Compound	Case	Method	Remark	Result
amorphous 2:3:1 indium-gallium-zinc oxide	O atom (bonded to 1 In and 2 Ga; 3.73 Å from the defect) at interstitial H (charge +1; as a hydroxyl; nearest metals Ga at 2.4 Å, Ga at 2.5 Å, Ga at 2.9 Å, Ga at 2.9 Å and In at 3.4 Å)	LAK on r²SCAN geometries	such values missed their lab check; a learned potential made the glass	quadrupole coupling C_Q of ¹⁷O 5.35 MHz
a-InGaO (In:Ga = 1:5)	O atom (bonded to 4 Ga; 2.86 Å from the defect) at an O vacancy holding one H (charge +1; as H on metal; the missing O was bonded to 3 Ga; nearest metals Ga at 1.8 Å, Ga at 2.0 Å, Ga at 2.1 Å, Ga at 3.1 Å and Ga at 3.6 Å)	LAK on r²SCAN geometries	such values missed their lab check; a learned potential made the glass	quadrupole coupling C_Q of ¹⁷O -4.86 MHz
a-GaZnO (Ga:Zn = 5:1)	O atom (bonded to 3 Ga and 1 Zn; 3.96 Å from the defect) at interstitial H (charge -1; as a hydroxyl; nearest metals Zn at 2.3 Å, Ga at 2.3 Å, Ga at 2.4 Å, Ga at 2.7 Å and Ga at 3.0 Å)	LAK on r²SCAN geometries	such values missed their lab check; a learned potential made the glass; metals trap two of the electrons; includes a lasting rearrangement of the glass	quadrupole coupling C_Q of ¹⁷O 2.75 MHz
amorphous In-Ga oxide (In:Ga = 1:2)	O atom (bonded to 2 In and 1 Ga; 3.12 Å from the defect) at an O vacancy (charge 0; the missing O was bonded to 1 In and 2 Ga; nearest metals Ga at 1.5 Å, In at 1.9 Å, Ga at 2.4 Å, In at 3.2 Å and Ga at 3.6 Å)	LAK on r²SCAN geometries	such values missed their lab check; a learned potential made the glass	quadrupole coupling C_Q of ¹⁷O 4.75 MHz
a-GaZnO (Ga:Zn = 1:1)	O atom (of a hydroxyl; neighbours Ga at 2.02 Å (which has 6 O), Zn at 2.11 Å (3 O), Zn at 2.12 Å (4 O); H at 0.983 Å; 0.98 Å from the defect) at interstitial H (charge -1; as a hydroxyl; nearest metals Zn at 2.2 Å, Zn at 2.3 Å, Ga at 2.4 Å, Ga at 2.5 Å and Zn at 2.6 Å)	LAK on r²SCAN geometries	such values missed their lab check; a learned potential made the glass; metals trap two of the electrons; includes a lasting rearrangement of the glass; the sign means little, as η is near 1	quadrupole coupling C_Q of ¹⁷O 5.12 MHz; field-gradient asymmetry η 0.97
amorphous 1:4:1 indium-gallium-zinc oxide	O atom (bonded to 1 In and 2 Ga; 3.80 Å from the defect) at interstitial H (charge +1; as a hydroxyl; nearest metals Ga at 2.4 Å, Ga at 2.6 Å, In at 2.6 Å, Zn at 2.8 Å and In at 3.3 Å)	LAK on r²SCAN geometries	such values missed their lab check; a learned potential made the glass; includes a lasting rearrangement of the glass	quadrupole coupling C_Q of ¹⁷O 4.42 MHz
amorphous Ga-Zn oxide (Ga:Zn = 2:1)	O atom (bonded to 2 Ga and 1 Zn at 1.81 to 1.93 Å), defect-free, quenched sample 5	LAK on r²SCAN geometries	such values missed their lab check; a learned potential made the glass	quadrupole coupling C_Q of ¹⁷O 4.60 MHz
a-InGaO (In:Ga = 2:1)	O atom (bonded to 1 In and 2 Ga; 2.73 Å from the defect) at an O vacancy (charge +2; the missing O was bonded to 2 In and 2 Ga; nearest metals Ga at 2.3 Å, Ga at 2.3 Å, In at 2.4 Å, In at 2.4 Å and In at 3.6 Å)	r2SCAN	such values missed their lab check; a learned potential made the glass	quadrupole coupling C_Q of ¹⁷O 4.46 MHz; field-gradient asymmetry η 0.80
amorphous In-Ga-Zn oxide (In:Ga:Zn = 3:2:1)	O atom (bonded to 1 In, 1 Ga and 1 Zn at 1.82 to 2.31 Å), defect-free, quenched sample 5	LAK on r²SCAN geometries	such values missed their lab check; a learned potential made the glass	quadrupole coupling C_Q of ¹⁷O 3.82 MHz
a-GaZnO (Ga:Zn = 1:2)	O atom (bonded to 1 Ga and 2 Zn; 2.77 Å from the defect) at an O vacancy with one H 4.0 Å away (charge -1; as H on metal; the missing O was bonded to 1 Ga and 2 Zn; the metals nearest to the vacant site are Zn at 1.4 Å, Zn at 1.7 Å, Ga at 2.1 Å, Ga at 3.1 Å and Zn at 3.2 Å)	HSE06 on r²SCAN geometries	such values missed their lab check; a learned potential made the glass; metals trap two of the electrons, and in HSE06 such forms are almost never as stable as charge +1	quadrupole coupling C_Q of ¹⁷O -3.01 MHz
InGaZnO4 with an amorphous structure	O atom (bonded to 2 Ga and 1 Zn; 3.54 Å from the defect) at an O vacancy (charge +2; the missing O was bonded to 3 In; nearest metals In at 2.1 Å, In at 2.2 Å, In at 2.4 Å, Ga at 3.2 Å and In at 3.3 Å)	r2SCAN	such values missed their lab check; a learned potential made the glass	quadrupole coupling C_Q of ¹⁷O 5.75 MHz; field-gradient asymmetry η 0.21
a-InZnO (In:Zn = 1:5)	O atom (bonded to 2 In and 2 Zn; 2.68 Å from the defect) at interstitial H (charge +1; as a hydroxyl; nearest metals Zn at 2.2 Å, Zn at 2.3 Å, Zn at 2.4 Å, Zn at 2.5 Å and Zn at 2.6 Å)	LAK on r²SCAN geometries	such values missed their lab check; a learned potential made the glass	quadrupole coupling C_Q of ¹⁷O -2.73 MHz
amorphous In-Ga-Zn oxide (In:Ga:Zn = 2:1:3)	O atom (bonded to 1 In, 1 Ga and 1 Zn at 1.81 to 2.09 Å), defect-free, quenched sample 6	LAK on r²SCAN geometries	such values missed their lab check; a learned potential made the glass	quadrupole coupling C_Q of ¹⁷O 3.82 MHz
Ga2O3 with an amorphous structure	O atom (bonded to 3 Ga at 1.80 to 1.94 Å), defect-free, quenched sample 7	r²SCAN with semicore states	such values missed their lab check; a learned potential made the glass; the sign means little, as η is near 1	quadrupole coupling C_Q of ¹⁷O -5.12 MHz
a-InZnO (In:Zn = 2:1)	O atom (bonded to 3 In and 1 Zn; 2.66 Å from the defect) at an O vacancy holding one H (charge +1; as H on metal; the missing O was bonded to 4 In; nearest metals In at 1.9 Å, In at 2.1 Å, In at 2.4 Å, In at 2.6 Å and In at 3.3 Å)	HSE06 on r²SCAN geometries	such values missed their lab check; a learned potential made the glass; the sign means little, as η is near 1	quadrupole coupling C_Q of ¹⁷O -2.56 MHz
amorphous 10:1:1 indium-gallium-zinc oxide	O atom (bonded to 4 In; 1.64 Å from the defect) at an O vacancy (charge +2; the missing O was bonded to 4 In; nearest metals In at 2.0 Å, In at 2.2 Å, In at 2.3 Å, In at 2.3 Å and Ga at 3.4 Å)	LAK on r²SCAN geometries	such values missed their lab check; a learned potential made the glass	quadrupole coupling C_Q of ¹⁷O -2.41 MHz
amorphous 1:2:1 indium-gallium-zinc oxide	O atom (bonded to 2 In and 2 Ga; 2.92 Å from the defect) at an O vacancy holding one H (charge +1; as H on metal; the missing O was bonded to 1 In, 1 Ga and 1 Zn; nearest metals Zn at 2.0 Å, Ga at 2.0 Å, In at 2.9 Å, Ga at 3.1 Å and Ga at 3.2 Å)	r2SCAN	such values missed their lab check; a learned potential made the glass	quadrupole coupling C_Q of ¹⁷O 2.78 MHz; field-gradient asymmetry η 0.43